Simulation summary

Calculations on a vacant Ga site neighboring O incorporated on the N sublattice in wurtzite GaN (space group P6_3mc, no. 186) (charge -1, spin 1/2, about C1 symmetry, nucleus: Ga with 4 N at 1.92 to 1.95 Å, 1.93 Å from the atom with the most spin) with DD-PBE0 on HSE06 geometries yield a quadrupole coupling eQVzz/h of ⁶⁹Ga of -10.3 MHz and a net spin on the atom (in its Voronoi cell) of -0.002 electrons.
Calculations on Fe incorporated on the Ga sublattice in monoclinic Ga2O3 (charge 0, spin 5/2, on the Ga site with 6 O at a mean 2.00 Å, about Cs symmetry, nucleus: Ga with 4 O at 1.83 to 1.86 Å, 3.3 Å from the atom with the most spin, mean of 2 alike) with r2SCAN on HSE06 geometries yield a quadrupole coupling eQVzz/h of ⁶⁹Ga of 14.0 MHz and a net spin on the atom (in its Voronoi cell) of 0.007 electrons.
With hybrid DFT (HSE06), we obtain for a Zn-on-Ga antisite defect neighboring a Zn-on-Ga antisite defect in InGaZnO4 (space group P2/m, no. 10) (Ga and Zn ordered in rows, charge 0, spin 1, about C2h symmetry, nucleus: Ga with 5 O at 1.86 to 2.20 Å, 3.8 Å from the atom with the most spin, mean of 4 alike) a quadrupole coupling eQVzz/h of ⁶⁹Ga of 13.2 MHz, a field-gradient asymmetry η of 0.56, a net spin on the atom (in its Voronoi cell) of 0.000 electrons and a net d spin on the atom (in its PAW sphere) of 0.001 electrons.